Simulation summary

compound, space group, case, functional, remark, isotropic ²⁹Si hyperfine coupling a [MHz], axial ²⁹Si hyperfine coupling b (A∥ = a + 2b) [MHz]
beta-Si3N4, P63/m, "Re on Si's site, charge +2, spin 1/2, about Cs symmetry, nucleus: Si with 4 N at 1.70 to 1.80 Å, 3.09 Å from the atom with the most spin, mean of 2 alike", HSE06 hybrid DFT, the isotropic part lacks core polarization, -24.1, -1.86
HfZrO4, Pc, "Si on Hf's site next to Sr on Hf's site, polar orthorhombic phase, Hf and Zr in alternate (001) planes, charge -1, spin 1/2, about C1 symmetry, nucleus: Si with 4 O at 1.66 to 1.68 Å, part of the defect, 3.02 Å from the atom with the most spin", PBEsol on HSE06 geometries, this charge is never the stable one; the isotropic part lacks core polarization, 13.3, -0.61
sinoite (Si2N2O), -, "nitrogen–oxygen complex (N_O–O_N), charge -1, spin 1/2, about C1 symmetry, nucleus: Si with 1 O at 1.61 Å and 2 N at 1.75 Å, with the most spin", PBEsol on HSE06 geometries, this charge is never the stable one; the isotropic part lacks core polarization, -917, -55.3
diamond cubic Si, -, "aluminum–selenium complex (Al_Si–Se_Si), charge 0, spin 1/2, about C3v symmetry, nucleus: Si with 4 Si at 2.36 Å, 3.86 Å from the atom with the most spin, mean of 3 alike", PBEsol on HSE06 geometries, probably depends on the cell's size; the isotropic part lacks core polarization, -9.27, -0.60
α-quartz SiO2, #154, "nitrogen–lithium complex (N_O–Li_i), charge +1, spin 1/2, about C1 symmetry, nucleus: Si with 3 O at 1.59 to 1.64 Å, 1 N at 1.72 Å and 1 Li at 2.58 Å, 1.72 Å from the atom with the most spin", DD-PBE0 on HSE06 geometries, the isotropic part lacks core polarization, 38.7, -0.69
3C-SiC, #216, "zinc-for-silicon substitution (Zn_Si), 3C polytype, charge +1, spin 3/2, about Td symmetry, nucleus: Si with 4 C at 1.87 to 1.89 Å, 1.87 Å from the atom with the most spin, mean of 12 alike", r2SCAN on HSE06 geometries, the isotropic part lacks core polarization, 6.96, -0.51
zircon-type HfSiO4, -, "manganese-for-hafnium substitution (Mn_Hf), charge -1, spin 2, about C2v symmetry, nucleus: Si with 4 O at 1.61 to 1.63 Å, 2.85 Å from the atom with the most spin", DD-PBE0 on HSE06 geometries, the isotropic part lacks core polarization, 0.32, -0.62
zinc blende Si0.5Ge0.5, -, "vanadium-for-silicon substitution, an ordered alloy, charge -1, spin 1, about Td symmetry, nucleus: Si with 4 Ge at 2.39 to 2.40 Å, 7.87 Å from the atom with the most spin, mean of 12 alike", PBEsol on HSE06 geometries, the isotropic part lacks core polarization, 0.09, 0.19
α-Al2O3, #167, "calcium–silicon complex (Ca_Al–Si_Al), charge -1, spin 1/2, about C1 symmetry, nucleus: Si with 3 O at 1.67 to 1.75 Å, part of the defect and with the most spin", PBEsol on HSE06 geometries, this charge is never the stable one; the isotropic part lacks core polarization, -2287, -38.8
zinc blende GaAs, #216, "oxygen–silicon complex (O_As–Si_Ga), charge -1, spin 1/2, about Cs symmetry, nucleus: Si with 1 O at 1.60 Å and 3 As at 2.37 to 2.50 Å, part of the defect, 3.8 Å from the atom with the most spin", DD-PBE0 on HSE06 geometries, "this charge is never the stable one; rough, as it's sensitive to the k-mesh; the isotropic part lacks core polarization", 0.23, 0.14
wurtzite AlN, P63mc, "Si on Al's site next to Zr on Al's site, charge 0, spin 1, about C1 symmetry, nucleus: Si with 4 N at 1.71 to 1.79 Å, part of the defect, 3.2 Å from the atom with the most spin", PBEsol on HSE06 geometries, the isotropic part lacks core polarization, -24.8, 0.86
zircon-type ZrSiO4, -, "aluminum–aluminum complex (Al_Si–Al_Si), charge -1, spin 1/2, about Cs symmetry, nucleus: Si with 4 O at 1.62 to 1.63 Å, 3.55 Å from the atom with the most spin, mean of 2 alike", r2SCAN on HSE06 geometries, this charge is never the stable one; the isotropic part lacks core polarization, 1.59, -0.23
zinc-blende GaP, F-43m, "Si on Ga's site next to Si on Ga's site, charge +1, spin 1/2, about C2v symmetry, nucleus: Si with 4 P at 2.28 to 2.31 Å, part of the defect and with the most spin, mean of 2 alike", DD-PBE0 on HSE06 geometries, the isotropic part lacks core polarization, -320, -11.5